{"compound": "α-cristobalite SiO₂(101) with a single-silanol density of 4.9 nm⁻²", "system": "reaction O-Al(OiPr)2* + H2O → O-Al(OH)(OiPr)* + iPrOH (co-reactant's ligand exchange; following O-H* + Al(OiPr)3 → O-Al(OiPr)2* + iPrOH; the grafted Al is bonded to one O and one OH of the surface), lateral cell size 1.63 nm²", "method": "HSE06-D3(BJ)//r2SCAN+rVV10 with a ωB97M-V cluster correction", "remark": "r2SCAN+rVV10 missed its lab check on barriers", "Ea (from the adsorbed state) [eV]": 0.40, "ETS relative to the separated reactants [eV]": -0.55, "back-reaction barrier from the surface-bound products [eV]": 0.25}